r2SCAN+D3(BJ) run on Bi3S2Sb3Se4Te3 [P1] finished: enthalpy of formation = -0.27 eV/atom